[rev-vdW-DF2] TiBr₄* on Si-terminated C54-TiSi₂(111) precovered by H* at 17.6 nm⁻², 1.36 nm² cell (remark: the layer has a lower arrangement that the search missed; the search may have missed a lower arrangement of the layer; may include a further rebuilding of the surface; a rough estimate, and no saddle; the path's top lies elsewhere): energy barrier for the molecule to penetrate the adlayer, relative to the gas phase = 0.23 eV
[RPBE//rev-vdW-DF2] SiH₃N(CH₃)₂/NiSi(111) adsorption system (Ni/Si-terminated, 3.5 N(CH₃)₂/nm² preadsorbed), 1.16 nm² cell (remark: a rough estimate, and no saddle; the path's top lies elsewhere): energy barrier for the molecule to penetrate the adlayer, relative to the gas phase = 1.94 eV
[RPBE//rev-vdW-DF2] SiH₃N(CH₃)₂ on acac-precovered (3.4 nm⁻²) Si-terminated CoSi₂(111), 1.49 nm² cell, acac: acetylacetonate (remark: the layer has a lower arrangement that the search missed; a rough estimate, and no saddle; the path's top lies elsewhere): energy barrier for the molecule to penetrate the adlayer, relative to the gas phase = 2.52 eV
[optB88-vdW//rev-vdW-DF2] Ni(CO)₄ adsorbate on delta-Ni₂Si(100) indexed with b < a < c, Ni termination, precovered with CH₃ at 5.7 nm⁻², 1.05 nm² cell (remark: a rough estimate, and no saddle; the path's top lies elsewhere): energy barrier for the molecule to penetrate the adlayer, relative to the gas phase = 0.22 eV
[optB88-vdW//rev-vdW-DF2] SiH₃CH₃ on Si-terminated Mo₃Si(110) with 7.4 Br atoms per nm² preadsorbed, 1.35 nm² cell (remark: a rough estimate, and no saddle): energy barrier for the molecule to penetrate the adlayer, relative to the gas phase = 0.69 eV
[optB88-vdW//rev-vdW-DF2] AlH3(N(CH3)3) adsorbed on Al/Ni-terminated NiAl(110) precovered with 3.0 Me-amd per nm², 1.64 nm² cell, Me-amd: N,N'-dimethylacetamidinate (remark: a rough estimate, and no saddle): energy barrier for the molecule to penetrate the adlayer, relative to the gas phase = 0.68 eV